Within PBEsol, HfZrO4 (Pmmn) (-1% biaxial strain in the (001) plane) is found to have a longest distance from Hf to its first shell of neighbours of 2.052 Å and a strain normal to the (001) plane of 0.451 %.